DFT results

compound; symmetry; theory; states at the Fermi level [per eV per atom]
Sc5HfSb6; C2/m; r2SCAN+rVV10; 0.24
MgTaCoIr; F-43m; r²SCAN; 0.33
DyFe6Ga6; Immm; r²SCAN; 0.40
Sc2Se; P-3m1; r²SCAN; 0.74